Computed values

With r²SCAN, we obtain for HfTi2N2 in Immm (remark: metallic, and in good metals electrons carry most of the heat) an electronic contribution to the thermal conductivity at 300 K (Wiedemann–Franz law) of 33 W/m-K, a B/G of 1.50, a longitudinal elastic wave velocity (v$_l$) of 7.02 km s⁻¹, a shear wave velocity of 4.16 km s⁻¹, an average sound velocity of 4.61 km s⁻¹, a characteristic Debye temperature Θ of 595 K and an amorphous limit of the lattice thermal conductivity of 1.6 W/m-K.
Calculations on Ca$_4$PdZn in P4/mmm with r²SCAN (remark: metallic, and in good metals electrons carry most of the heat) yield an electronic contribution to the thermal conductivity at 300 K (Wiedemann–Franz law) of 46 W/m-K, a B/G of 1.75, a longitudinal elastic wave velocity (v$_l$) of 4.06 km s⁻¹, a shear wave velocity of 2.31 km s⁻¹, an average sound velocity of 2.57 km s⁻¹, a characteristic Debye temperature Θ of 248 K and an amorphous limit of the lattice thermal conductivity of 0.51 W/m-K.
With r²SCAN, we obtain for Sc$_2$AgAu$_3$ in P4mm (remark: metallic, and in good metals electrons carry most of the heat) an electronic thermal conductivity at 300 K from the Wiedemann–Franz law (PBEsol) of 69 W/m-K, a B/G of 2.46, a longitudinal elastic wave velocity (v$_l$) of 3.98 km s⁻¹, a shear wave velocity of 2.05 km s⁻¹, an average sound velocity of 2.29 km s⁻¹, a characteristic Debye temperature Θ of 259 K and an amorphous limit of the lattice thermal conductivity of 0.65 W/m-K.
With r²SCAN, we obtain for NiCuP in F-43m (remark: metallic, and in good metals electrons carry most of the heat) an electronic contribution to the thermal conductivity at 300 K (Wiedemann–Franz law) of 92 W/m-K, a B/G of 2.72, a longitudinal elastic wave velocity (v$_l$) of 6.00 km s⁻¹, a shear wave velocity of 2.98 km s⁻¹, an average sound velocity of 3.35 km s⁻¹, a characteristic Debye temperature Θ of 429 K and an amorphous limit of the lattice thermal conductivity of 1.2 W/m-K.